With r2SCAN, we obtain for an In atom (with a share of the trapped electrons; neighbours O at 2.18, 2.18, 2.22, 2.28 and 2.46 Å; nearest metal Zn at 2.89 Å; 3.85 Å from the defect) at interstitial H (charge -1; as a hydroxyl; nearest metals Ga at 2.3 Å, Zn at 2.4 Å, Zn at 2.7 Å, Ga at 2.8 Å and In at 2.9 Å) in amorphous InGaZnO4 with a low mass density of 5.53 g cm⁻³ (remark: a learned potential made the glass; metals trap two of the electrons, and in HSE06 such forms are almost never as stable as charge +1) a s-electron gain inside the atomic sphere vs. the same atom with no defect of 0.10.
Calculations on an In atom (with a share of the trapped electrons; neighbours O at 2.21, 2.23, 2.28 and 2.49 Å; nearest metal Zn at 2.86 Å; 4.08 Å from the defect) at interstitial H (charge -1; as a hydroxyl; nearest metals Ga at 2.3 Å, Ga at 2.4 Å, Zn at 2.6 Å, Zn at 2.6 Å and Zn at 2.6 Å) in amorphous 2:1:1 indium-gallium-zinc oxide with r2SCAN (remark: a learned potential made the glass; it may ionize in a larger cell; metals trap two of the electrons, and in HSE06 such forms are almost never as stable as charge +1) yield a s-electron gain inside the atomic sphere vs. the same atom with no defect of 0.21.